With r2SCAN, we obtain for SnGaIn₂Ag [P4/nmm] a DOS at E_F with SOC of 0.40 per eV per atom.
With r2SCAN+rVV10, we obtain for W₂TiTe₂Se₄ [P3m1] a DOS at E_F with SOC of 0.24 per eV per atom.
With r2SCAN, we obtain for Sn₄Mg₃CaSr₂ [P-4m2] a DOS at E_F with SOC of 0.30 per eV per atom.
Calculations on Sn₂Mg₂La [P4/mmm] with r2SCAN yield a DOS at E_F with SOC of 0.39 per eV per atom.
With r2SCAN, we obtain for IrLaSi [P2₁/c] a DOS at E_F with SOC of 0.33 per eV per atom and a cohesive energy with SOC of 6.00 eV/atom.
Calculations on Hf₂CAs [P6₃/mmc] with r2SCAN yield a DOS at E_F with SOC of 0.46 per eV per atom.
Calculations on PuS₂ [P4/nmm] with r2SCAN yield a DOS at E_F with SOC of 0.40 per eV per atom.
Calculations on Dy2BiO2 [I4/mmm] with r2SCAN yield a DOS at E_F with SOC of 0.10 per eV per atom.